Q: What does r²SCAN give for Sc2AuIn (Fm-3m)?
A: The Im ε_inter at ħω = 3 eV is 11 and the Im ε_inter at ħω = 5 eV is 12.